First-principles data

crystal & case & theory & avg. d(Ce–O_ligand) [Å] & average Ce–O$_w$ bond distance [Å] & count of donated hydrogen bonds to outer-sphere water & number of hydrogen bonds accepted from outer-sphere water molecules \\
\hline
[Ce(SO$_3$)(H$_2$O)$_7$]⁺ in aqueous solution & square antiprismatic, doublet, ligand bound by 1 O; ligand, in any protonation state: sulfite & B3LYP-D4/C-PCM with 12 explicit outer waters & 2.513 & 2.597 & 11 & 9 \\